Simulation summary

formula & space group & functional & remark & result \\
\hline
HfCu6Si2 & No. 123 & r²SCAN & - & reflectance (450 nm) 50 %; reflectance (550 nm) 47 %; reflectance (633 nm) 57 %; reflectance (650 nm) 60 % \\
MgHf2C & No. 194 & r²SCAN & metallic, and in good metals electrons carry most of the heat & electronic thermal conductivity by Wiedemann Franz at 300 K 37 W/(m K); bulk over shear modulus 1.98; longitudinal sound speed 4.44 km/s; transverse sound speed 2.44 km/s; mean sound speed 2.72 km/s; Debye temperature 308 K; minimum lattice thermal conductivity 0.75 W/(m K) \\
CeRuSi & No. 129 & r²SCAN & - & electrons per atom (filled shells, Ce 5d) 2.3; band centre from the Fermi level (filled shells, Ce 5d) -2.09 eV; electrons per atom (filled shells, Ce 4f) 1.1; band centre from the Fermi level (filled shells, Ce 4f) -0.48 eV; electrons per atom (filled shells, Ru 4d) 7.4; band centre from the Fermi level (filled shells, Ru 4d) -2.65 eV \\
PtCrSnO6 & P42nm & HSE06 & - & calculated band gap 1.58 eV \\
Ba2AuZn & No. 123 & r²SCAN & - & formation energy -0.45 eV per atom \\
LaCe2O4Br & No. 10 & r2SCAN+U & - & net magnetic moment 0.25 μB per atom \\
MgTiIrIn & No. 99 & r²SCAN & metallic, and in good metals electrons carry most of the heat & bulk over shear modulus 1.63; longitudinal sound speed 4.46 km/s; transverse sound speed 2.59 km/s; mean sound speed 2.87 km/s; Debye temperature 328 K; minimum lattice thermal conductivity 0.79 W/(m K) \\
TlCuTeS3 & No. 63 & HSE06 & - & calculated band gap with spin-orbit coupling 0.00 eV \\